DFT results

| formula | symmetry | method | result |
|---|---|---|---|
| CrHfSnO6 | P-31c | r²SCAN+U | O quadrupolar coupling constant C_Q (absolute value) 4.82 MHz; highest NQR transition frequency for O 1.40 MHz |
| gallium chromium nitride (GaCr₃N₂) | #63 | r2SCAN meta-GGA | N quadrupolar coupling constant C_Q (absolute value) 0.132 MHz; highest NQR transition frequency for N 0.126 MHz |
| BaZn₃(BO₃)₂F₂ | #147 | r2SCAN meta-GGA | B quadrupolar coupling constant C_Q (absolute value) 2.61 MHz; highest NQR transition frequency for B 1.31 MHz; main component V_zz of the EFG tensor at O 5.29 ×10²¹ V/m²; O quadrupolar asymmetry parameter η_Q 0.81; O quadrupolar coupling constant C_Q (absolute value) 3.27 MHz; highest NQR transition frequency for O 0.894 MHz |
| intermetallic MgMoRh₆ | #123 | r2SCAN meta-GGA | Mo quadrupolar coupling constant C_Q (absolute value) 1.56 MHz; highest NQR transition frequency for Mo 0.468 MHz |
| KNaLaBiO5 | P4/nmm | r2SCAN meta-GGA | Na quadrupolar coupling constant C_Q (absolute value) 1.60 MHz; highest NQR transition frequency for Na 0.801 MHz; main component V_zz of the EFG tensor at La -1.83 ×10²¹ V/m²; La quadrupolar asymmetry parameter η_Q 0.00; La quadrupolar coupling constant C_Q (absolute value) 9.13 MHz; highest NQR transition frequency for La 1.96 MHz |
| intermetallic EuCuGa₂ | #63 | r2SCAN meta-GGA | Cu quadrupolar coupling constant C_Q (absolute value) 8.59 MHz; highest NQR transition frequency for Cu 4.56 MHz; main component V_zz of the EFG tensor at Ga 5.31 ×10²¹ V/m²; Ga quadrupolar asymmetry parameter η_Q 0.47; Ga quadrupolar coupling constant C_Q (absolute value) 21.9 MHz; highest NQR transition frequency for Ga 11.4 MHz |
| barium palladium gold antimonide (Ba₂PdAuSb₂) | #187 | r²SCAN+rVV10 | Pd quadrupolar coupling constant C_Q (absolute value) 93.8 MHz; highest NQR transition frequency for Pd 28.2 MHz |
| LaCu2Sb2O4S2 | I4/mmm | r²SCAN+rVV10 | Cu quadrupolar coupling constant C_Q (absolute value) 17.5 MHz; highest NQR transition frequency for Cu 8.77 MHz; main component V_zz of the EFG tensor at Sb -16.3 ×10²¹ V/m²; Sb quadrupolar asymmetry parameter η_Q 0.00; Sb quadrupolar coupling constant C_Q (absolute value) 214 MHz; highest NQR transition frequency for Sb 64.1 MHz |
| copper gallium zirconium selenide (CuGaZrSe₃) | #63 | r2SCAN meta-GGA | Ga quadrupolar coupling constant C_Q (absolute value) 4.37 MHz; highest NQR transition frequency for Ga 2.27 MHz; main component V_zz of the EFG tensor at Zr 2.69 ×10²¹ V/m²; Zr quadrupolar asymmetry parameter η_Q 0.82; Zr quadrupolar coupling constant C_Q (absolute value) 11.5 MHz; highest NQR transition frequency for Zr 3.12 MHz |
| indium iodate | #173 | r2SCAN meta-GGA | I quadrupolar coupling constant C_Q (absolute value) 922 MHz; highest NQR transition frequency for I 273 MHz |
| barium zinc gallium germanide (BaZnGa₂Ge) | #44 | r2SCAN meta-GGA | Zn quadrupolar coupling constant C_Q (absolute value) 8.09 MHz; highest NQR transition frequency for Zn 2.30 MHz; main component V_zz of the EFG tensor at Ge -5.06 ×10²¹ V/m²; Ge quadrupolar asymmetry parameter η_Q 0.13; Ge quadrupolar coupling constant C_Q (absolute value) 24.0 MHz; highest NQR transition frequency for Ge 3.99 MHz |
| Sr2La2MgMnO8 | P4/mmm | r²SCAN+U | La quadrupolar coupling constant C_Q (absolute value) 13.6 MHz; highest NQR transition frequency for La 2.92 MHz; main component V_zz of the EFG tensor at Mg 3.50 ×10²¹ V/m²; Mg quadrupolar asymmetry parameter η_Q 0.00; Mg quadrupolar coupling constant C_Q (absolute value) 16.8 MHz; highest NQR transition frequency for Mg 5.05 MHz |
| intermetallic La₂MgZn₃Ga₄ | #115 | r2SCAN meta-GGA | Mg quadrupolar coupling constant C_Q (absolute value) 4.83 MHz; highest NQR transition frequency for Mg 1.45 MHz |
| Cs₂ThI₂Br₄ | #139 | r²SCAN+rVV10 | Th quadrupolar coupling constant C_Q (absolute value) 1030 MHz; highest NQR transition frequency for Th 309 MHz; main component V_zz of the EFG tensor at I 5.66 ×10²¹ V/m²; I quadrupolar asymmetry parameter η_Q 0.00; I quadrupolar coupling constant C_Q (absolute value) 94.1 MHz; highest NQR transition frequency for I 28.2 MHz |
| CsBiSnBr6 | P312 | r²SCAN+rVV10 | Br quadrupolar coupling constant C_Q (absolute value) 123 MHz; highest NQR transition frequency for Br 70.5 MHz |
| Rb2LiCaI5 | Cmc21 | r²SCAN+rVV10 | Ca quadrupolar coupling constant C_Q (absolute value) 1.34 MHz; highest NQR transition frequency for Ca 0.276 MHz |
| AcTeCl | #62 | r²SCAN+rVV10 | Cl quadrupolar coupling constant C_Q (absolute value) 5.51 MHz; highest NQR transition frequency for Cl 2.78 MHz |
| Zn2SnSiN4 | I-4 | r2SCAN meta-GGA | N quadrupolar coupling constant C_Q (absolute value) 1.23 MHz; highest NQR transition frequency for N 1.13 MHz |
| YbNiGa2 | Cmcm | r2SCAN meta-GGA | Ga quadrupolar coupling constant C_Q (absolute value) 27.5 MHz; highest NQR transition frequency for Ga 13.8 MHz |
| bismuth beryllium fluoride (BiBeF₅) | #15 | r2SCAN meta-GGA | Be quadrupolar coupling constant C_Q (absolute value) 0.081 MHz; highest NQR transition frequency for Be 0.041 MHz |
| cesium beryllium vanadium telluride (CsBeVTe₃) | #11 | r²SCAN+rVV10 | Be quadrupolar coupling constant C_Q (absolute value) 0.218 MHz; highest NQR transition frequency for Be 0.109 MHz; main component V_zz of the EFG tensor at V 3.88 ×10²¹ V/m²; V quadrupolar asymmetry parameter η_Q 0.32; V quadrupolar coupling constant C_Q (absolute value) 4.88 MHz; highest NQR transition frequency for V 1.04 MHz |
| intermetallic SrCu₂Ga | #194 | r2SCAN meta-GGA | Cu quadrupolar coupling constant C_Q (absolute value) 34.1 MHz; highest NQR transition frequency for Cu 17.0 MHz; main component V_zz of the EFG tensor at Ga 9.42 ×10²¹ V/m²; Ga quadrupolar asymmetry parameter η_Q 0.00; Ga quadrupolar coupling constant C_Q (absolute value) 39.0 MHz; highest NQR transition frequency for Ga 19.5 MHz |
| intermetallic Ca₂Cu₃InGa₄ | #115 | r2SCAN meta-GGA | In quadrupolar coupling constant C_Q (absolute value) 72.5 MHz; highest NQR transition frequency for In 12.1 MHz |
| MgVTeO₆ | #163 | r2SCAN meta-GGA | O quadrupolar coupling constant C_Q (absolute value) 6.60 MHz; highest NQR transition frequency for O 1.80 MHz |
| magnesium iridium germanide (Mg₂Ir₃Ge₂) | #166 | r2SCAN meta-GGA | Ge quadrupolar coupling constant C_Q (absolute value) 45.6 MHz; highest NQR transition frequency for Ge 7.60 MHz |
| intermetallic ScZrAl₂ | #38 | r2SCAN meta-GGA | Zr quadrupolar coupling constant C_Q (absolute value) 23.7 MHz; highest NQR transition frequency for Zr 6.33 MHz |
| intermetallic MoCoRu₂ | #123 | r2SCAN meta-GGA | Co quadrupolar coupling constant C_Q (absolute value) 33.1 MHz; highest NQR transition frequency for Co 6.88 MHz; main component V_zz of the EFG tensor at Ru 2.19 ×10²¹ V/m²; Ru quadrupolar asymmetry parameter η_Q 0.38; Ru quadrupolar coupling constant C_Q (absolute value) 24.3 MHz; highest NQR transition frequency for Ru 7.09 MHz |
| PtGeBi | #198 | r2SCAN meta-GGA | Bi quadrupolar coupling constant C_Q (absolute value) 45.6 MHz; highest NQR transition frequency for Bi 7.60 MHz |
| CrGeSe₃ | #11 | r²SCAN+rVV10 | Ge quadrupolar coupling constant C_Q (absolute value) 10.9 MHz; highest NQR transition frequency for Ge 1.76 MHz |
| CsRbSiTeS2 | C2/m | r²SCAN+rVV10 | Rb quadrupolar coupling constant C_Q (absolute value) 12.6 MHz; highest NQR transition frequency for Rb 6.75 MHz; main component V_zz of the EFG tensor at Si -3.27 ×10²¹ V/m²; Si quadrupolar asymmetry parameter η_Q 0.77; main component V_zz of the EFG tensor at Te 52.6 ×10²¹ V/m²; Te quadrupolar asymmetry parameter η_Q 0.10 |
| Ba₄AsS₂ | #63 | r²SCAN+rVV10 | S quadrupolar coupling constant C_Q (absolute value) 0.389 MHz; highest NQR transition frequency for S 0.224 MHz |
| intermetallic Ca₂MgPt₄Ga₃ | #115 | r2SCAN meta-GGA | Mg quadrupolar coupling constant C_Q (absolute value) 0.376 MHz; highest NQR transition frequency for Mg 0.113 MHz |